We ran Boltzmann transport in two models of scattering (r2SCAN's bands fitted to HSE06's, with spin-orbit coupling) on ordered Bi<sub>2</sub>Te<sub>1.5</sub>S<sub>1.5</sub> (R3m, no. 160) (temperature: 600, bands: hse06, doping: 20) and found that its dual-sign Seebeck coefficient at 600 K is 0.0 μV/K.